Computed values

At the r²SCAN+rVV10 level, Br6CsPbRu [C2] shows a distance between the nearest ruthenium and bromine atoms of 2.48 angstrom, a distance between the nearest lead and bromine atoms of 2.99 angstrom and a distance between the nearest cesium and bromine atoms of 3.53 angstrom.